First-principles data

InGaZnO4 in the amorphous phase, O atom (bonded to 1 In, 1 Ga and 2 Zn; 3.94 Å from the defect) at an O vacancy (charge +2; the missing O was bonded to 1 In and 3 Zn; nearest metals Zn at 2.0 Å, In at 2.2 Å, Zn at 2.4 Å, Zn at 2.7 Å and Zn at 3.3 Å); HSE06 on r2SCAN geometries (remark: such values missed their lab check; a learned potential made the glass; includes a lasting rearrangement of the glass; the sign means little, as η is near 1); ¹⁷O quadrupole coupling constant (C_Q): 3.08 MHz